Calculations on diffusion of the pair of substitutional Sb and a vacancy on Si sites along the (011) twin boundary in C54 TiSi2 (with a the shortest axis and c the longest) with PBEsol (remark: not checked against measurements) yield a segregation energy from the same defect in bulk TiSi2 (negative if bound) of -1.06 eV.
With PBEsol, we obtain for diffusion of the interstitial N along the coincidence interface of C54 TiSi2(001) with N-terminated wurtzite AlN(000-1) (coincidence cell of 4:9 surface cells, in-plane misorientation 0.1°, AlN slab strained by 2.5% and 1.9%, a axis shortest and c axis longest) (remark: the same calculation in r2SCAN missed its lab check; an idealized interface) a segregation energy from the same defect in bulk TiSi2 (negative if bound) of -2.12 eV.
With r2SCAN, we obtain for diffusion of the interstitial H along the coherent interface of C54 TiSi2(001) with O-terminated α-quartz SiO2(0001) (matched at 1:1 surface cells, rotated by 0.1°, SiO2 strained by -2.9% and -3.4%, with a the shortest axis and c the longest) (remark: this method missed its lab check; an idealized interface) a segregation energy from the same defect in bulk TiSi2 (negative if bound) of -0.58 eV.